Simulation summary

With rev-vdW-DF2, we obtain for a 5-layer stack of BN in Ab Ba Ac Ba Ab stacking (stacking sequence read from the bottom up, capital letters denote anions) (remark: not checked against measurements) an absolute VBM position (referenced to the vacuum above) of -6.038 eV and an E_CBM − E_vac (top side) of -1.760 eV.
Calculations on a stack of MoS2, WS2 and MoS2 (bottom to top) in AbA BcB CbC stacking (sites lettered from the bottom, anions in capitals, strained to a common lattice) with r2SCAN+rVV10 (remark: not checked against measurements) yield a VBM at Γ relative to the vacuum level above of -5.496 eV, a layer-projected weight of the valence band maximum (VBM) on layer 1 from the bottom of 16 %, a layer-projected weight of the valence band maximum (VBM) on layer 2 from the bottom of 66 %, a layer-projected weight of the valence band maximum (VBM) on layer 3 from the bottom of 18 %, an E_CBM at K w.r.t. the vacuum above the top surface of -4.441 eV and a CBM weight on layer 1 from the bottom of 100 %.
Calculations on a stack of 7 MoS2 monolayers arranged as AbA BcB CaC AbA BcB CaC AbA (stacking sequence read from the bottom up, capital letters denote anions) with rev-vdW-DF2 (remark: not checked against measurements) yield an absolute VBM position (referenced to the vacuum above) of -5.621 eV and an E_CBM − E_vac (top side) of -4.855 eV.
With rev-vdW-DF2 with spin-orbit coupling, we obtain for a 5-layer stack of WSe2 in AbA BcB CbC BcB AbA stacking (stacking sequence read from the bottom up, capital letters denote anions) (remark: not checked against measurements) a VBM at Γ relative to the vacuum level above of -4.989 eV, a layer-projected weight of the valence band maximum (VBM) on layer 1 from the bottom of 5 %, a layer-projected weight of the valence band maximum (VBM) on layer 2 from the bottom of 26 %, a layer-projected weight of the valence band maximum (VBM) on layer 3 from the bottom of 39 %, a layer-projected weight of the valence band maximum (VBM) on layer 4 from the bottom of 26 % and a layer-projected weight of the valence band maximum (VBM) on layer 5 from the bottom of 5 %.
With DFT-LDA, we obtain for untwisted double-layer WS2 with staggered AbA BcB stacking order (stacking sequence read from the bottom up, capital letters denote anions) (remark: not checked against measurements) an absolute VBM position (referenced to the vacuum above) of -5.530 eV and an E_CBM − E_vac (top side) of -4.192 eV.
Calculations on a stack of α-In2Se3 (fourfold side down), α-In2Se3 (fourfold side up) and α-In2Se3 (fourfold side down) (bottom to top) in AbBcA BaCcB CaAbC stacking (stacking sequence read from the bottom up, capital letters denote anions) with r2SCAN+rVV10 (remark: not checked against measurements) yield an E_v relative to the top-surface vacuum level (maximum at k = 0.30 × ΓM from Γ) of -6.652 eV, a layer-projected weight of the valence band maximum (VBM) on layer 1 from the bottom of 56 %, a layer-projected weight of the valence band maximum (VBM) on layer 2 from the bottom of 44 %, a layer-projected weight of the valence band maximum (VBM) on layer 3 from the bottom of 0.00 %, an E_CBM at Γ w.r.t. the vacuum above the top surface of -5.802 eV and a CBM weight on layer 1 from the bottom of 13 %.